r2SCAN gives La27Pt17Ge (P1, no. 1) a density ρ of 9.38 g/cm3, an energy above the convex hull of competing phases of 20 meV/atom, a cohesive energy per atom of 5.63 eV/atom and a density of states at the Fermi energy of 0.91 per eV per atom.
r2SCAN predicts that Sc4Bi3Te (Cmmm, no. 65) has a density ρ of 7.25 g/cm3, an energy above the convex hull of competing phases of 17 meV/atom, a cohesive energy per atom of 4.11 eV/atom and a density of states at the Fermi energy of 0.32 per eV per atom.
HSE06 gives PrBi2O4Br (P4/mmm) a density ρ of 7.97 g/cm3 and an energy above the convex hull of competing phases of -61 meV/atom.
r2SCAN predicts that Ca2Pd3Au4 (Fmmm) has a density ρ of 11.58 g/cm3, an energy above the convex hull of competing phases of -34 meV/atom, a cohesive energy per atom of 3.98 eV/atom and a density of states at the Fermi energy of 0.29 per eV per atom.
r²SCAN+rVV10 predicts that Ni2V4O9 (P-3c1, no. 165) has a density ρ of 5.36 g/cm3, an energy above the convex hull of competing phases of 13 meV/atom and a cohesive energy per atom of 5.99 eV/atom.
r²SCANh gives La7BiInAl7O24 (P1) a density ρ of 6.89 g/cm3 and an energy above the convex hull of competing phases of 47 meV/atom.
r2SCAN predicts that Ge32OSe31 (Pm-3m, no. 221) has a density ρ of 5.68 g/cm3, an energy above the convex hull of competing phases of 141 meV/atom, a cohesive energy per atom of 3.33 eV/atom and a density of states at the Fermi energy of 0.02 per eV per atom.
r2SCAN predicts that Hf3Os (Immm, no. 71) has a density ρ of 15.49 g/cm3, an energy above the convex hull of competing phases of 27 meV/atom, a cohesive energy per atom of 7.20 eV/atom and a density of states at the Fermi energy of 0.78 per eV per atom.
r²SCAN+rVV10 predicts that HfSe (P-6m2, no. 187) has a density ρ of 11.18 g/cm3, an energy above the convex hull of competing phases of -70 meV/atom, a cohesive energy per atom of 6.07 eV/atom and a density of states at the Fermi energy of 0.06 per eV per atom.
r2SCAN gives V64AlSi31C32 (P-6m2, no. 187) a density ρ of 5.26 g/cm3, an energy above the convex hull of competing phases of 41 meV/atom, a cohesive energy per atom of 5.98 eV/atom and a density of states at the Fermi energy of 0.49 per eV per atom.
r2SCAN predicts that Na3CaTbMo4O16 (P-1) has a density ρ of 4.02 g/cm3 and an energy above the convex hull of competing phases of 6 meV/atom.
r2SCAN gives Fe48CuSn15 (Fmm2) a density ρ of 8.37 g/cm3, an energy above the convex hull of competing phases of 71 meV/atom, a cohesive energy per atom of 4.25 eV/atom and a density of states at the Fermi energy of 0.45 per eV per atom.
r2SCAN gives Fe5Ga2Si (C2/m, no. 12) a density ρ of 7.51 g/cm3, an energy above the convex hull of competing phases of 105 meV/atom, a cohesive energy per atom of 4.27 eV/atom and a density of states at the Fermi energy of 0.49 per eV per atom.
r²SCAN0 predicts that Sr26ScO27 (Fm-3m) has a density ρ of 5.09 g/cm3 and an energy above the convex hull of competing phases of 36 meV/atom.
r2SCAN predicts that Gd3Cu3Sb4 (I-43d) has a density ρ of 8.59 g/cm3, an energy above the convex hull of competing phases of -2 meV/atom and a cohesive energy per atom of 4.22 eV/atom.
r2SCAN gives CdZnTe2 (P-4m2) a density ρ of 5.66 g/cm3, an energy above the convex hull of competing phases of 13 meV/atom and a cohesive energy per atom of 2.33 eV/atom.
r2SCAN gives Al4SiC4 (Pnma, no. 62) a density ρ of 3.04 g/cm3, an energy above the convex hull of competing phases of 32 meV/atom and a cohesive energy per atom of 5.70 eV/atom. Measurements on Al4SiC4 (hexagonal, P63mc) find a density of 3.03 g/cm³.
r2SCAN predicts that ThFe4Al8 (I4/mmm, no. 139) has a density ρ of 5.69 g/cm3, an energy above the convex hull of competing phases of -37 meV/atom, a cohesive energy per atom of 4.46 eV/atom and a density of states at the Fermi energy of 0.49 per eV per atom.
r2SCAN gives Sc6Os7Al16 (Fm-3m, no. 225) a density ρ of 7.18 g/cm3, an energy above the convex hull of competing phases of 3 meV/atom, a cohesive energy per atom of 5.43 eV/atom and a density of states at the Fermi energy of 0.44 per eV per atom.
r2SCAN gives ZrNbN2 (P4/mmm, no. 123) a density ρ of 7.74 g/cm3, an energy above the convex hull of competing phases of 135 meV/atom, a cohesive energy per atom of 6.94 eV/atom and a density of states at the Fermi energy of 0.44 per eV per atom.
r2SCAN gives Ga2Si2O7 (C2/m, no. 12) a density ρ of 4.47 g/cm3, an energy above the convex hull of competing phases of 60 meV/atom and a cohesive energy per atom of 5.71 eV/atom.
r2SCAN predicts that Ir4Zn3Si (Im-3m) has a density ρ of 15.51 g/cm3, a cohesive energy per atom of 5.04 eV/atom and a density of states at the Fermi energy of 0.23 per eV per atom.
r²SCAN+rVV10 gives 2H-NbSe2 (P63/mmc) a density ρ of 6.14 g/cm3, an energy above the convex hull of competing phases of -46 meV/atom, a cohesive energy per atom of 5.07 eV/atom and a density of states at the Fermi energy of 0.28 per eV per atom. When it is measured, the density is 6.3 g/cm³ (hexagonal, 298 K).
PBEsol predicts that ScNi (Pm-3m, no. 221) has a density ρ of 5.66 g/cm3, an energy above the convex hull of competing phases of -48 meV/atom and a density of states at the Fermi energy of 0.67 per eV per atom.
r2SCAN predicts that Hf2GeC (P63/mmc, no. 194) has a density ρ of 11.59 g/cm3, an energy above the convex hull of competing phases of 24 meV/atom, a cohesive energy per atom of 6.94 eV/atom and a density of states at the Fermi energy of 0.35 per eV per atom.
PBEsol gives ScHf6N (C2/c, no. 15) a density ρ of 12.01 g/cm3, an energy above the convex hull of competing phases of 24 meV/atom and a density of states at the Fermi energy of 0.82 per eV per atom.
r2SCAN predicts that Ce3B2N4 (Immm, no. 71) has a density ρ of 7.05 g/cm3, an energy above the convex hull of competing phases of -17 meV/atom and a density of states at the Fermi energy of 0.80 per eV per atom. In the lab, it shows a density of 6.86 g/cm³ (orthorhombic, single crystal, calculated from X-ray cell).
r²SCAN+rVV10 predicts that Cu2BeSnTe4 (Pmn21) has a density ρ of 5.98 g/cm3, an energy above the convex hull of competing phases of 28 meV/atom and a cohesive energy per atom of 3.42 eV/atom.
r2SCAN predicts that Pd5Te7 (C2/m, no. 12) has a density ρ of 8.09 g/cm3, an energy above the convex hull of competing phases of 103 meV/atom, a cohesive energy per atom of 3.28 eV/atom and a density of states at the Fermi energy of 0.51 per eV per atom.
BEEF-vdW gives Mg2Ag3Ga (P2/m, no. 10) a density ρ of 6.50 g/cm3, an energy above the convex hull of competing phases of 12 meV/atom and a density of states at the Fermi energy of 0.28 per eV per atom.
r2SCAN gives HfMnPt6 (Fm-3m, no. 225) a density ρ of 18.69 g/cm3, an energy above the convex hull of competing phases of 18 meV/atom, a cohesive energy per atom of 6.29 eV/atom and a density of states at the Fermi energy of 0.65 per eV per atom.
r2SCAN predicts that RuIn2 (Fm-3m, no. 225) has a density ρ of 8.68 g/cm3, an energy above the convex hull of competing phases of 248 meV/atom, a cohesive energy per atom of 3.67 eV/atom and a density of states at the Fermi energy of 0.51 per eV per atom.